tetragonal MoSi$_{2}$ (I4/mmm, tetragonal), Pt diffusion by exchange with a vacancy, on Mo's site, paired with a vacancy of Mo by DFT-r2SCAN -> m_Pt at the TS 0.0 Bohr magnetons, saddle-point relaxation volume 10.0 Å^3, closest Pt-Si contact in the saddle-point configuration 2.49 Å, closest Pt-Mo contact in the saddle-point configuration 2.99 Å